First-principles data

Within r2SCAN meta-GGA, orthorhombic La-Pd-Ga compound La<sub>2</sub>Pd<sub>5</sub>Ga<sub>3</sub> [Ibam, #72] is found to have a DOS(E<sub>F</sub>) of 0.54 per eV per atom.
Within r2SCAN meta-GGA, orthorhombic Mg-Mo-Ga compound Mg<sub>2</sub>MoGa<sub>3</sub> [Cmcm, #63] is found to have a DOS(E<sub>F</sub>) of 0.21 per eV per atom.